First-principles data

crystal & case & method & remark & result \\
\hline
Si(111) with a full layer of H, one on each top Si atom & etch step (*Si)2SiF2 + H2O(g) → (*Si)SiF2(OH) + *SiH (H2O breaking the Si-Si back bond; once the site has reacted with 1 HF), 1.15 nm² supercell & ωB97M-V//r²SCAN+rVV10 & not checked against measurements & E_ads before reaction (negative = bound) -0.22 eV; reaction energy relative to the separated reactants -0.87 eV \\
amorphous SiO2 with a surface concentration of 1.4 free –OH sites/nm² & etch step (*O)SiF3 + HF(g) → *OH + SiF4(g) (HF breaking the last Si-O back bond, with a neighbouring group of the surface as the proton's relay; once the site has reacted with 2 HF), initial coordination shell of the reacting Si: 3 F at 1.56, 1.57 and 1.58 Å plus 1 O at 1.59 Å, scissile bond 1.59 Å, supercell area 1.45 nm² & HSE06-D3(BJ)//r²SCAN+rVV10 with a ωB97M-V cluster correction & not checked against measurements; one patch of a glass that a learned potential made; one site of one small amorphous model; the surface is metastable, as it has a lower form & adsorption energy E_ads before reaction (negative = exothermic) -0.42 eV; ΔE_rxn with reactants and products at infinite separation 0.06 eV; final-state energy relative to the separated reactants (products still adsorbed) -0.26 eV; E_des of the gaseous product 0.32 eV \\
otherwise H-saturated Ge(001)(2×1) & reaction H2S(g) → SH* + H* (dissociative adsorption) at the two atoms of one dimer (bare Ge and bare Ge), 2.56 nm² supercell & rev-vdW-DF2//r²SCAN+rVV10 & not checked against measurements & E_ads before reaction (negative = bound) -0.59 eV; reaction energy from separated reactants to product -1.49 eV \\
otherwise H-covered Si0.5Ge0.5(001)-2×1, strained to the lattice of Si (−2.0%) & reaction Ge2H6(g) → GeH3* + GeH3* (dissociative adsorption) at the two atoms of one dimer (bare Ge and bare Ge), 2.36 nm² cell & rev-vdW-DF2//r²SCAN+rVV10 & not checked against measurements; one random arrangement of the alloy & E_ads before reaction (negative = bound) -0.45 eV; energy change from the separated reactants to the product, at the best site located -1.79 eV \\